Calculated properties

- a-InGaZnO4 (cooling rate 3 K/ps), In atom (bonded to 6 O; 3.61 Å from the defect) at an O vacancy holding one H (charge +1; as H on metal; the missing O was bonded to 2 In and 1 Ga; nearest metals Ga at 1.9 Å, In at 2.0 Å, In at 2.4 Å, Ga at 3.3 Å and Zn at 3.4 Å): HSE06 on r2SCAN geometries (remark: such values missed their lab check, which had only other elements; a learned potential made the glass) C_Q (e²qQ/h) of ¹¹⁵In 224 MHz
- β-Si3N4(0001) substrate with reactive-site densities of 6.0 NH2/nm² and 6.0 NH/nm², reaction N-H* + MgCp2 → N-Mg(C5H5)* + CpH (first ligand exchange), surface supercell of 1.50 nm²: RPBE//r2SCAN+rVV10 (remark: not checked against measurements; includes a rearrangement after desorption) energy required to desorb the gaseous product -1.03 eV
- bare monoclinic ZrO2(-111): HSE06 ΔSCF on r2SCAN+rVV10 geometries (remark: its lab check passed, but had no case like this; its calibration, in a metal, may not carry over) EB(Zr 3d5/2) (interior site ~4 Å deep, E_vac = 0, calibrated to one experimental line) 186.76 eV
- cyclo-CH2CH2CH2CH2CH2/HfN(100) (Hf/N termination): r2SCAN+rVV10//rev-vdW-DF2 (remark: the same calculation in rev-vdW-DF2 missed its lab check; the program warned about an electronic state) binding energy to the surface (negative if bound) -0.59 eV, ΔE_form (ref. CH4(g) and H2(g)) 3.33 eV